DFT results

Within PW91, a sheet of ZnGeI4 is found to have an electron affinity (EA) of 4.02 eV.
Within HSE06@PBE, an atomically thin sheet of ordered Hf₀.₅Zr₀.₅S₂ (uniaxial ε = +1.2% along the shortest lattice translation) is found to have an electron affinity (EA) of 4.80 eV.
Within PBE, an atomically thin sheet of ordered HfS₀.₇₅Te₀.₇₅Se₀.₅ (biaxially strained in plane by +2%) is found to have an electron affinity (EA) of 4.91 eV.
An atomically thin sheet of SnSb₂S₂Te₂ (biaxially strained in plane by +1%) was studied in HSE06@PBE (remark: doubtful), where its electron affinity (EA) equals 4.82 eV.
Within r2SCAN, an atomically thin sheet of ordered MoS₀.₅Se₁.₅ (uniaxial ε = +0.8% along the shortest lattice translation) (remark: doubtful) is found to have an electron affinity (EA) of 3.80 eV.
A sheet of Pb2SSe was studied in revTPSS (remark: doubtful), where its electron affinity (EA) equals 2.99 eV.
Within WC, an atomically thin sheet of CdBrI (biaxially strained in plane by +1.6%) (remark: doubtful) is found to have an electron affinity (EA) of 3.80 eV.
Within PBEsol, an atomically thin sheet of InSe is found to have an electron affinity (EA) of 3.71 eV.